{"formula": "Hf₅AgSn₃", "sg": "P6₃/mcm", "xc": "OFR2", "DOS near EF (about ±0.4 eV) [states/eV per atom]": 0.691}
{"formula": "Ti₂FeIr", "sg": "P4/mmm", "xc": "DFT-PBEsol", "DOS near EF (about ±0.4 eV) [states/eV per atom]": 0.765, "spin polarization P close to the Fermi level [%]": 32.62, "maximum local spin moment [Bohr magnetons]": 0.942}